Simulation summary

low-density a-InGaZnO4 model with ρ = 5.53 g·cm⁻³, O atom (bonded to 3 In; 3.07 Å from the defect) at an O vacancy (charge +2; the missing O was bonded to 2 In and 2 Zn; nearest metals In at 2.0 Å, Zn at 2.5 Å, In at 2.6 Å, Zn at 3.1 Å and Zn at 3.3 Å) by r²SCAN (remark: such values missed their lab check; a learned potential made the glass; includes a lasting rearrangement of the glass) -> ¹⁷O quadrupolar coupling constant C_Q 4.96 MHz, asymmetry parameter η of the electric field gradient tensor 0.50